formula	space group	case	functional	remark	result
B19 TiPt	Pmma	+3% uniaxial strain along [010]	SG4	-	near-Fermi-level density of states (DOS, window half-width ≈ 0.2 eV) 1.134 states/eV per atom; Fermi velocity averaged over the Fermi surface 2.857 10⁵ m/s; E_strain 13.32 meV atom⁻¹; longitudinal stress in uniaxial tension (+) or compression (−) 8.765 GPa
SiF4 (tetrafluorosilane)	C2/c	cell parameters taken from GeF4	MGGAC	doubtful	hole eff. mass (directional harmonic avg.) 7.044 mₑ